Computed values

* diamond (C), substitutional As, charge 0, spin 1/2, about C3v symmetry, nucleus: C with 4 C at 1.54 Å, 6.13 Å from the atom with the most spin: HSE06 (remark: the cell is far too small for this state) isotropic HFCC for ¹³C 23.8 MHz, b(¹³C) (where A∥ = a + 2b) 0.01 MHz, integrated spin magnetization in the atom's Voronoi volume 0.004 electrons, s-projected spin magnetization within the atom's PAW sphere 0.003 electrons, p-projected spin magnetization within the atom's PAW sphere 0.001 electrons
* diamond cubic Si [Fd-3m], interstitial C next to interstitial O, charge +1, spin 1/2, about Cs symmetry, nucleus: C with 3 Si at 1.79 to 1.82 Å, part of the defect and with the most spin: r2SCAN on HSE06 geometries (remark: sensitive to the k-mesh; rough, as it's sensitive to the k-mesh; in a test radical the isotropic part was over 25% off the all-electron value) isotropic HFCC for ¹³C 87.5 MHz, b(¹³C) (where A∥ = a + 2b) 46.8 MHz
* 4H-SiC [P63mc], W on Si's site, 4H polytype, charge -1, spin 3/2, on the hexagonal site of Si, about C3v symmetry, nucleus: C with 4 Si at 1.88 to 1.90 Å, 3.6 Å from the atom with the most spin, mean of 3 alike: DD-PBE0 on HSE06 geometries isotropic HFCC for ¹³C 5.96 MHz, b(¹³C) (where A∥ = a + 2b) 0.31 MHz, integrated spin magnetization in the atom's Voronoi volume 0.006 electrons
* low quartz (SiO2), complex of C replacing O and B replacing Si, charge 0, spin 1/2, about C1 symmetry, nucleus: C with 1 O at 1.38 Å, 1 B at 1.55 Å and 1 Si at 1.85 Å, part of the defect and with the most spin: PBEsol on HSE06 geometries isotropic HFCC for ¹³C 50.2 MHz, b(¹³C) (where A∥ = a + 2b) 67.5 MHz, integrated spin magnetization in the atom's Voronoi volume 0.690 electrons
* β-Si3N4, complex of P replacing Si and C replacing Si, charge 0, spin 1/2, about C1 symmetry, nucleus: C with 3 N at 1.44 to 1.46 Å, part of the defect and with the most spin: DD-PBE0 on HSE06 geometries isotropic HFCC for ¹³C 174 MHz, b(¹³C) (where A∥ = a + 2b) 78.6 MHz, integrated spin magnetization in the atom's Voronoi volume 0.652 electrons